[ωB97X-D3(BJ)] gaseous ReCl4, name: rhenium tetrachloride: Hirshfeld charge of the rhenium atom = 0.44 e, Hirshfeld charge per Cl atom = -0.11 e, Hirshfeld spin population on the Re atom = 2.24, Hirshfeld spin on each Cl = 0.19